DFT results

τ4-FeAl$_{3}$Si$_{2}$ in #60, Zn$_{Al}$ center (10-fold site), 1 of 12 replaced
functional: DFT-PBEsol
substitution energy E$_{sub}$: 0.3 eV

SrYF5 in C2/c, Br substituting for F (2-fold site), 1 in 20
functional: DFT-r2SCAN
substitution energy E$_{sub}$: 4.0 eV

Ni$_{6}$GeTe$_{2}$ in #107, Se$_{Te}$ center (8-fold site), 1 of 8 replaced
functional: DFT-PBEsol
substitution energy E$_{sub}$: -0.1 eV

Ga$_{4}$P$_{3}$Sb in #38, As$_{Sb}$ center, 1 of 4 replaced
functional: DFT (LDA)
remark: doubtful: it includes the strain energy of another functional's geometry
substitution energy E$_{sub}$: -0.8 eV

Ca5Ir3O12 in P-62m, Sr substituting for Ca (6-fold site), 1 in 10
functional: DFT-r2SCAN
substitution energy E$_{sub}$: 0.3 eV

LaScGa$_{6}$ in #123, Zn$_{Ga}$ center (next to 8 Ga, 2 La and 2 Sc), 1 of 24 replaced
functional: DFT-PBEsol
substitution energy E$_{sub}$: 0.4 eV

CsC$_{2}$O$_{2}$ in #12, N$_{C}$ center, 1 of 16 replaced
functional: r²SCAN+D3(BJ)
substitution energy E$_{sub}$: 2.0 eV

Ti4SiC2S in P-6m2, P substituting for C, 1 in 8
functional: DFT-r2SCAN
substitution energy E$_{sub}$: 1.1 eV

HfSe3 in P21/m, Rh substituting for Hf, 1 in 8
functional: rVV10
substitution energy E$_{sub}$: 4.1 eV

TiSnPt$_{2}$Se$_{8}$ in #2, Sb$_{Se}$ center (site 4 of 4), 1 of 16 replaced
functional: PET-OMAD-S (machine-learned potential)
remark: doubtful: it includes the strain energy of another functional's geometry
substitution energy E$_{sub}$: 1.2 eV

VIr$_{2}$Al$_{8}$ in #71, Ge$_{Al}$ center (next to 7 Al, 3 Ir and 1 V), 1 of 32 replaced
functional: DFT-PBEsol
substitution energy E$_{sub}$: 0.7 eV

Cr$_{2}$Co in #139, Mn$_{Co}$ center, 1 of 9 replaced
functional: DFT-PBEsol
substitution energy E$_{sub}$: 0.5 eV

aluminum diboride in #191, Ga$_{B}$ center, 1 of 48 replaced
functional: optB88-vdW
remark: doubtful: it includes the strain energy of another functional's geometry
substitution energy E$_{sub}$: 3.3 eV

ZrSc$_{3}$N$_{4}$ in #221, P$_{N}$ center (next to 6 Sc), 1 of 16 replaced
functional: DFT-r2SCAN
substitution energy E$_{sub}$: 3.3 eV

Ta$_{3}$Mo$_{8}$ in #12, W$_{Ta}$ center (site 2 of 2), 1 of 9 replaced
functional: optPBE-vdW
remark: doubtful: it includes the strain energy of another functional's geometry
substitution energy E$_{sub}$: 0.4 eV

YPd$_{3}$AuB in #191, Lu$_{Y}$ center (18-fold site), 1 of 6 replaced
functional: DFT-r2SCAN
substitution energy E$_{sub}$: 0.2 eV

La3Pd2CuAl3 in P31m, Gd substituting for La, 1 in 9
functional: DFT-HSE06
remark: doubtful: it includes the strain energy of another functional's geometry
substitution energy E$_{sub}$: 0.1 eV

stannite-type Cu2ZnGeS4, B substituting for Zn, 1 in 4
functional: DFT-PBEsol
substitution energy E$_{sub}$: 1.8 eV

wurtzite-stannite Cu$_{2}$HgSiS$_{4}$, Te$_{Si}$ center, 1 of 4 replaced
functional: DFT-r2SCAN
substitution energy E$_{sub}$: 3.6 eV

CuIn$_{5}$ in #140, Pt$_{Cu}$ center, 1 of 4 replaced
functional: DFT-PBEsol
remark: doubtful
substitution energy E$_{sub}$: -1.5 eV

RuIrO$_{4}$ in #65, Cl$_{O}$ center (next to 2 Ir and 1 Ru), 1 of 16 replaced
functional: DFT-r2SCAN
substitution energy E$_{sub}$: 2.8 eV

zinc telluride, Pt$_{Zn}$ center, 1 of 16 replaced
functional: DFT-PBEsol
remark: doubtful
substitution energy E$_{sub}$: 1.9 eV

Pt$_{2}$Ge in #139, Al$_{Ge}$ center, 1 of 8 replaced
functional: r²SCAN+SOC
substitution energy E$_{sub}$: -1.4 eV

Fe$_{13}$Co$_{2}$Ni in #123, Pd$_{Co}$ center (site 1 of 2), 1 of 4 replaced
functional: MS-PBEl
remark: doubtful: it includes the strain energy of another functional's geometry
substitution energy E$_{sub}$: 0.4 eV